First-principles data

Cs$_{2}$KCrBr$_{6}$ in Fm-3m, #225 by SevenNet-0 (machine-learned potential) → atomic volume 37.6 Å³ per atom
La$_{3}$Ni$_{2}$Ge$_{2}$ (100) surface in Immm, #71, 8.5 Å thin film by r2SCAN+rVV10 → electron work function 3.21 eV
CdI2-type vanadium(II) bromide in P-3m1, #164, atomically thin sheet, 4-layer slab by r2SCAN+D3(BJ) (remark: not the ground state) → highest spin magnetic moment among all atomic sites 2.719 Bohr magnetons
Cu$_{5}$Ge in Cmmm, #65 by r²SCAN → unit-cell parameter a 3.659 Å, unit-cell parameter b 10.77 Å, c lattice constant 3.665 Å, density ρ 8.976 g cm⁻³, average nearest-neighbour interatomic distance 2.540 Å, smallest interatomic separation 2.516 Å
TiNi$_{4}$P$_{2}$ in P4$_{2}$/mnm, #136 by HISS → calculated bandgap energy 0.00 eV
Sn$_{2}$Ge$_{3}$SiN$_{8}$ in R3m, #160, neutral point defect V$_{\mathrm{Sn}}$ (4-fold site), periodic cell with 28 atoms by AM05 (remark: doubtful: the moment doesn't fit the electron count, so bands are partly filled on this k-mesh) → total spin moment per cell 1.251 Bohr magnetons, highest spin magnetic moment among all atomic sites 0.493 Bohr magnetons
CdZn$_{4}$O$_{5}$ in I-4, #82, point defect P$_{\mathrm{O}}$ (next to 1 Cd and 3 Zn), 1/15 substitution by HSE06 → substitution energy E$_{sub}$ 4.61 eV
CdBeHg$_{2}$Te$_{4}$ in I-42m, #121 by B3LYP → atomic volume 33.4 Å³ per atom
Ti2TeSe6 in C2/m, sheet, 3 layers by r2SCAN+D3(BJ) → average nearest-neighbour interatomic distance 2.571 Å, thickness excluding van der Waals radii 15.53 Å, average layer-to-layer distance 6.184 Å
VTeSe$_{4}$ in P-1, #2, atomically thin sheet, 1-layer-thick film by r2SCAN+D3(BJ) → calculated bandgap energy 0.15 eV
Ta$_{7}$V$_{6}$ in R-3m, #166 by PET-MAD-S 1.6 (machine-learned potential) (remark: without LO-TO splitting) → top zone-centre optical mode 289 1/cm
Ge$_{4}$SSe$_{3}$, atomically thin sheet by HLE17 → electron affinity (EA) 4.13 eV